HgCd4STe4 [R3m]; DFT (PBEsol); V/N 32.2 A^3/atom
BaPt2Al2 [I4/mmm]; r2SCAN+SOC; electronic density of states near the Fermi level (within about 0.2 eV) 0.431 states/eV per atom